{"compound": "wurtzite ZnO", "space_group": "P63mc", "system": "N on O's site, neutral, 1 unpaired electron, 1e20 defects/cm³, averaged over directions", "method": "r2SCAN + T-matrix and Boltzmann transport", "remark": "this method missed its lab check; leaves out scattering by the defect's spin or reorientation; the change in the bonds probably reaches beyond the atoms calculated", "lattice thermal conductivity at 200 K [W/(m K)]": 66.1, "lattice thermal conductivity at 400 K [W/(m K)]": 30.0, "lattice thermal conductivity at 600 K [W/(m K)]": 18.6}
{"compound": "gallium antimonide (GaSb)", "system": "Sn_{Sb} defect, charge state -1, free-carrier scattering neglected, defect concentration 1 × 10²⁰ cm⁻³", "method": "PBEsol (partly with r2SCAN force constants) + T-matrix and Boltzmann transport", "remark": "the same calculation in r2SCAN missed its lab check on dopants that give free carriers; the defect's scattering is probably a little low; the host's gap nearly or wholly closes in this functional", "lattice thermal conductivity at 200 K [W/(m K)]": 40.6, "lattice thermal conductivity at 400 K [W/(m K)]": 18.6, "lattice thermal conductivity at 600 K [W/(m K)]": 11.2}
{"compound": "4H-silicon carbide", "space_group": "P63mc", "system": "K_{Si} defect, 4H structure, k site of the Si sublattice, defect charge +1, 2 unpaired spins, 1E20 defects/cm3, scattering by free electrons and holes omitted, mean over crystal directions", "method": "HSE06 (partly with r2SCAN force constants) + T-matrix and Boltzmann transport", "remark": "the same calculation in r2SCAN missed its lab check on dopants that give free carriers; the defect's scattering is probably a little low; leaves out scattering by the defect's spin or reorientation; from a small supercell, whose images affect the defect strongly", "lattice thermal conductivity at 200 K [W/(m K)]": 261, "lattice thermal conductivity at 400 K [W/(m K)]": 128, "lattice thermal conductivity at 600 K [W/(m K)]": 90.3}
{"compound": "cubic boron arsenide", "system": "Y_{B} defect, defect charge +2, Y in a relaxed off-site position, scattering by free carriers excluded, 1e20 defects per cm³", "method": "HSE06 (partly with r2SCAN force constants) + T-matrix and Boltzmann transport", "remark": "the same calculation in r2SCAN missed its lab check on dopants that give free carriers; rough, as its electronic state depends on the k-points; the force constants are rough", "lattice thermal conductivity at 200 K [W/(m K)]": 104, "lattice thermal conductivity at 400 K [W/(m K)]": 72.4, "lattice thermal conductivity at 600 K [W/(m K)]": 60.8}
{"compound": "B3 aluminium phosphide", "system": "Zn_{i} defect, charge state +2, free-carrier scattering neglected, defect concentration 1 × 10²⁰ cm⁻³", "method": "HSE06 (partly with r2SCAN force constants) + T-matrix and Boltzmann transport", "remark": "the same calculation in r2SCAN missed its lab check on dopants that give free carriers; the defect's scattering is probably a little low", "lattice thermal conductivity at 200 K [W/(m K)]": 61.3, "lattice thermal conductivity at 400 K [W/(m K)]": 34.9, "lattice thermal conductivity at 600 K [W/(m K)]": 25.5}
{"compound": "corundum-type gallium(III) oxide", "system": "F_{i} defect, -1 charge state, 1 × 10²⁰ defects per cm³, excluding scattering by free carriers, isotropic average", "method": "HSE06 (partly with r2SCAN force constants) + T-matrix and Boltzmann transport", "remark": "the same calculation in r2SCAN missed its lab check on dopants that give free carriers; the defect's scattering is probably a little low", "lattice thermal conductivity at 200 K [W/(m K)]": 22.2, "lattice thermal conductivity at 400 K [W/(m K)]": 10.0, "lattice thermal conductivity at 600 K [W/(m K)]": 6.69}
{"compound": "AlSb", "space_group": "F-43m", "system": "Mn on Al's site, charge -1, 5 unpaired electrons, no free-carrier scattering, 1e20 defects/cm³", "method": "r2SCAN + T-matrix and Boltzmann transport", "remark": "this method missed its lab check on dopants that give free carriers; the defect's scattering is probably a little low; leaves out scattering by the defect's spin or reorientation", "lattice thermal conductivity at 200 K [W/(m K)]": 43.8, "lattice thermal conductivity at 400 K [W/(m K)]": 25.0, "lattice thermal conductivity at 600 K [W/(m K)]": 17.3}
{"compound": "zinc-blende GeSi", "space_group": "F-43m", "system": "interstitial Cr, ordered model, charge +1, 5 unpaired electrons, no free-carrier scattering, 1e20 defects/cm³", "method": "r2SCAN + T-matrix and Boltzmann transport", "remark": "this method missed its lab check on dopants that give free carriers; leaves out scattering by the defect's spin or reorientation; the real, disordered material conducts heat much less well", "lattice thermal conductivity at 200 K [W/(m K)]": 85.8, "lattice thermal conductivity at 400 K [W/(m K)]": 48.8, "lattice thermal conductivity at 600 K [W/(m K)]": 35.9}
{"compound": "beta-silicon nitride", "space_group": "P63/m", "system": "Fe_{i} defect, 1×10^20 uncharged defects per cm³, each with 2 unpaired electrons, mean over directions", "method": "HSE06 (partly with r2SCAN force constants) + T-matrix and Boltzmann transport", "remark": "the same calculation in r2SCAN missed its lab check; leaves out scattering by the defect's spin or reorientation; may not be converged in the phonon mesh; this method makes the pure crystal's conductivity far too high", "lattice thermal conductivity at 200 K [W/(m K)]": 174, "lattice thermal conductivity at 400 K [W/(m K)]": 91.4, "lattice thermal conductivity at 600 K [W/(m K)]": 61.1}
{"compound": "rutile SnO2", "space_group": "P42/mnm", "system": "Be on Sn's site, charge -2, Be relaxed off the site, no free-carrier scattering, 1e20 defects/cm³, averaged over directions", "method": "HSE06 (partly with r2SCAN force constants) + T-matrix and Boltzmann transport", "remark": "the same calculation in r2SCAN missed its lab check on dopants that give free carriers; the defect's scattering is probably a little low", "lattice thermal conductivity at 200 K [W/(m K)]": 39.6, "lattice thermal conductivity at 400 K [W/(m K)]": 22.4, "lattice thermal conductivity at 600 K [W/(m K)]": 15.9}
{"compound": "bixbyite In2O3", "system": "erbium substituting for indium, indium site of C2 point symmetry, charge q = +2, scattering from mobile carriers omitted, [defect] = 1 × 10²⁶ m⁻³", "method": "r2SCAN + T-matrix and Boltzmann transport", "remark": "this method missed its lab check on dopants that give free carriers; the defect's scattering is probably a little low", "lattice thermal conductivity at 200 K [W/(m K)]": 16.6, "lattice thermal conductivity at 400 K [W/(m K)]": 8.25, "lattice thermal conductivity at 600 K [W/(m K)]": 5.73}